When the C–O complex (C$_\text{N}$–O$_\text{N}$) in Si$_{2}$N$_{2}$O (disilicon dinitride oxide) in Cmc2$_{1}$, orthorhombic is calculated with r2SCAN (remark: C_N–O_N(0) is lower with its parts further apart; C_N–O_N(-1) is lower with its parts further apart), the metastable (1-/0) CTL above the VBM is 4.88 eV.
We ran HSE06 on the Sr–H complex (Sr$_\text{La}$–H$_\text{i}$) in rhombohedral lanthanum aluminium oxide in R-3c, rhombohedral and found that its metastable (2-/1-) CTL above the VBM is 3.37 eV and its metastable (2-/1-) CTL below the CBM is 2.09 eV.